First-principles data

According to r2SCAN+rVV10, a single rhodium adatom supported on monolayer SnS2 in the 1T phase has a distance to the nearest S atom (at the easiest hop's saddle) of 2.29 Å, a height above the clean surface's outermost atom (at the easiest hop's saddle) of 1.03 Å, a Bader charge (at the easiest hop's saddle) of 0.33 e and a magnitude of its Hirshfeld spin moment (at the easiest hop's saddle) of 0.97 μB.